Calculated properties

DFT (PBEsol) run on tetragonal CuZr2 (I4/mmm) finished: DOS within ~0.4 eV of EF = 0.702 states/eV per atom
revPBE run on trigonal In2BAs3 (P3m1), Sn substituting for B, +3% biaxial strain in the (0001) plane (indexed on the ordered cell), 1 in 4 (remark: doubtful: the cells may differ in a second way, such as a distortion that only some of them made, so their differences needn't come from the stated change) finished: DOS within ~0.4 eV of EF = 0.112 states/eV per atom
r2SCAN meta-GGA run on trigonal Ti2W2AlC3 (P3m1), Ge substituting for Al (next to 6 Al and 6 Ti), dopant: Ge, 25% finished: DOS within ~0.4 eV of EF = 0.310 states/eV per atom
r2SCAN meta-GGA run on tetragonal WCrO4 (P-42_1m), neutral W vacancy, 24 atoms per supercell (remark: doubtful: the average over energy may be far from the value at the Fermi level itself, and can even change the other way) finished: DOS within ~0.4 eV of EF = 0.097 states/eV per atom, spin polarization near the Fermi level = -82.31 %
DFT (PBEsol) run on orthorhombic HfVO4 (Cmmm), In substituting for Hf, 1 of 4 replaced finished: DOS within ~0.4 eV of EF = 0.326 states/eV per atom, spin polarization near the Fermi level = 95.22 %, net spin magnetisation per cell = 3 μB, maximum atom-resolved spin moment = 0.716 μB
rev-vdW-DF2 run on hexagonal TaW3Se8 (P-6m2), neutral W vacancy (site 1 of 2), 36 atoms per supercell finished: DOS within ~0.4 eV of EF = 0.442 states/eV per atom
DFT (PBEsol) run on trigonal Au3AgIn (P3m1), neutral Au vacancy (next to 2 Ag, 6 Au and 3 In), 30 atoms per supercell (remark: doubtful) finished: DOS within ~0.4 eV of EF = 0.306 states/eV per atom
r2SCAN+D3(BJ)-ATM run on monoclinic ordered NbAs0.75P0.25 (Cm), Se substituting for P, 1 of 6 replaced finished: DOS within ~0.4 eV of EF = 0.267 states/eV per atom
DFT (PBEsol) run on B2 RuAl (Pm-3m) finished: DOS within ~0.4 eV of EF = 0.712 states/eV per atom
r2SCAN meta-GGA run on rhombohedral Hf2Zr2TiN5 (R3m), neutral Hf-on-Ti antisite defect, 40 atoms per supercell finished: DOS within ~0.4 eV of EF = 0.317 states/eV per atom
WC run on Ir3Ni2PtCu3 (P31m) finished: DOS within ~0.4 eV of EF = 1.168 states/eV per atom, spin polarization near the Fermi level = -13.62 %, maximum atom-resolved spin moment = 0.578 μB
DFT (PBEsol) run on rhombohedral GaAlNAs (R3m), Sn substituting for Al, 1 of 7 replaced finished: DOS within ~0.4 eV of EF = 0.105 states/eV per atom
LAK run on hexagonal HfWN2 (P-6m2), O substituting for N, dopant: O, 25% finished: DOS within ~0.4 eV of EF = 0.372 states/eV per atom
DFT (PBE) run on hexagonal Hf4AlN3 (P6_3/mmc), neutral Al vacancy, 48 atoms per supercell finished: DOS within ~0.4 eV of EF = 0.317 states/eV per atom
r2SCAN+D3(BJ) run on trigonal WVS2Se2 (P3m1) finished: DOS within ~0.4 eV of EF = 0.163 states/eV per atom, spin polarization near the Fermi level = -28.56 %, maximum atom-resolved spin moment = 0.918 μB
DFT (PBE) run on face-centered cubic Pd, neutral B interstitial, 27 atoms per supercell (remark: doubtful) finished: DOS within ~0.4 eV of EF = 1.411 states/eV per atom
DFT (PBEsol) run on tetragonal PtPd2NiSi2 (P-4m2), Al substituting for Pt, 1 of 4 replaced finished: DOS within ~0.4 eV of EF = 0.486 states/eV per atom
SCAN run on Sn3CGe2 (P3m1), neutral Sn vacancy (next to 1 C), 24-atom cell finished: DOS within ~0.4 eV of EF = 0.310 states/eV per atom
DFT (PBE) run on face-centered cubic Pt, substitutional Pd dopant, 1 of 27 replaced (remark: doubtful) finished: DOS within ~0.4 eV of EF = 1.547 states/eV per atom
DFT-LDA run on rhombohedral WSiC2 (R3m), In substituting for Si, 1 of 7 replaced finished: DOS within ~0.4 eV of EF = 0.401 states/eV per atom
DFT (PBEsol) run on orthorhombic ordered Si0.5Ge0.5 (Iba2) finished: DOS within ~0.4 eV of EF = 0.148 states/eV per atom
DFT-LDA run on tetragonal Ti2Ag (I4/mmm) finished: DOS within ~0.4 eV of EF = 0.791 states/eV per atom
DFT (PBE) run on orthorhombic K2WBr3Cl3 (Fmm2) (remark: doubtful) finished: DOS within ~0.4 eV of EF = 0.768 states/eV per atom
optB86b-vdW run on PbSiGe2 (Pmn21) finished: DOS within ~0.4 eV of EF = 0.142 states/eV per atom